First-principles data

WC (P-6m2), WC-type structure, in hydrostatic tension by r2SCAN -> length of the most stretched W–C bond at 0% mean linear strain 2.199 Å, length of the most stretched W–C bond at 0.8% mean linear strain 2.216 Å, length of the most stretched W–C bond at 2% mean linear strain 2.242 Å, length of the most stretched W–C bond at 4% mean linear strain 2.285 Å, length of the most stretched W–C bond at 6% mean linear strain 2.328 Å, length of the most stretched W–C bond at 8% mean linear strain 2.371 Å